Simulation summary

We ran DFT-r2SCAN on RhYH<sub>3</sub> [Pm-3m] and found that its density is 6.67 g/cm3, its E<sub>coh</sub> is 3.94 eV/atom and its density of states at the Fermi energy is 0.304 per eV per atom.
When β-InSe is calculated with r2SCAN+rVV10, the mean effective mass m* of the heavier charge carrier is 0.32 m0.
When GeAs<sub>2</sub>Te<sub>4</sub> [R-3m] is calculated with DFT-HSE06, the calculated electronic band gap is 0.48 eV.
When MgLi<sub>6</sub>Br<sub>6</sub>Cl<sub>2</sub> [Imm2] is calculated with DFT-r2SCAN, the magnetic moment per atom is 0.00 Bohr magnetons per atom.
We ran r2SCAN+rVV10 on Pb4O3I2 [C222] and found that its static relative permittivity is 32.9.
We ran r2SCAN, of the electrons alone, at long wavelengths on TaO<sub>4</sub>Cl [P2<sub>1</sub>] and found that its optical anisotropy Δn is 0.243 and its index of refraction is 2.187.
We ran r2SCAN+rVV10 on In<sub>2</sub>MgSe<sub>4</sub> [R-3m] and found that its mean atomic volume is 27.1 Å³/atom.
When LiNa<sub>2</sub>I<sub>5</sub> [C2/m] is calculated with r2SCAN+rVV10, the enthalpy of formation is -1.04 eV/atom.
When AgMoO<sub>6</sub>As [Pca2<sub>1</sub>] is calculated with r2SCANh, the enthalpy of formation is -1.42 eV/atom.
When SnSe<sub>2</sub>O<sub>6</sub> [P2<sub>1</sub>/c] is calculated with DFT-r2SCAN, the magnetic moment per atom is 0.00 Bohr magnetons per atom.
We ran r2SCAN+rVV10 on TaTlS<sub>3</sub> [Pnma] and found that its electron density-of-states effective mass is 1.87 m0, its minimum directional electron effective mass is 0.33 m0, its heaviest principal electron mass is 3.52 m0, its CB to CB+1 separation ΔE at the CBM k-point is 0.14 eV, its hole DOS mass is 1.39 m0 and its hole effective mass in the lightest direction is 0.98 m0.
We ran r2SCAN+rVV10 on Cs<sub>3</sub>Te<sub>4</sub>Cl<sub>2</sub> [Cmmm] (no spin) and found that its density is 4.88 g/cm3, its E<sub>coh</sub> is 2.90 eV/atom and its density of states at the Fermi energy is 0.277 per eV per atom.
We ran r2SCAN+rVV10 on CoMg<sub>2</sub>BaH<sub>8</sub> [P-3m1] and found that its minimum plasma energy over polarizations is 2.75 eV, its flat-surface solar absorptance is 67 %, its localised surface plasmon Q factor (−ε<sub>1</sub>/ε<sub>2</sub>) for 633 nm light is 0.00, its R(633 nm) is 10 %, its visible light transmittance of a film 10 nm thick is 93 % and its reflectance contrast between polarisations at 633 nm is 24 points.
When MnP<sub>2</sub> [Pnnm] is calculated with DFT-r2SCAN, the density is 4.77 g/cm3, the formation energy with respect to competing phases is 45 meV atom⁻¹, the E<sub>coh</sub> is 3.73 eV/atom and the density of states at the Fermi energy is 0.31 per eV per atom.
We ran DFT-r2SCAN on LiCa2SiN3 [C2/m] and found that its ion-clamped dielectric constant is 4.77, its lowest optical phonon frequency at Γ is -44 cm^-1 and its highest Γ-point phonon frequency including LO–TO splitting is 978 cm^-1.
When ordered Cs<sub>0.5</sub>Rb<sub>0.5</sub>Br<sub>2.5</sub>Cl<sub>0.5</sub> [P2<sub>1</sub>] is calculated with r2SCAN+rVV10, the density is 3.72 g/cm3, the formation energy with respect to competing phases is 25 meV atom⁻¹ and the E<sub>coh</sub> is 2.41 eV/atom.